With HSE06, we obtain for the Al–S complex (Al_Hf–S_O) in baddeleyite-type hafnium oxide (charge 0, spin 1/2, on the O site with 3 Hf at a mean 2.08 Å, about C1 symmetry, nucleus: O with 1 Al at 2.09 Å, 2 Hf at 2.10 to 2.11 Å and 1 S at 2.28 Å, 2.28 Å from the atom with the most spin) (remark: this charge is never the stable one) a ¹⁷O principal hyperfine coupling constant (smallest in magnitude) of -18.7 MHz, a principal component of A(¹⁷O) with the second-largest magnitude of -19.5 MHz, a largest-magnitude principal value of the ¹⁷O hyperfine tensor of -189 MHz and an A_iso^core(¹⁷O) of 48.8 MHz.